DFT results

Task: estimate the HSE06 result for iron sesquioxide (C2/c, monoclinic).
Answer: calculated density 4.89 g/cc
Experimentally, Fe2O3 (α (hematite), R-3c) has a density of 5.26 g/cm³.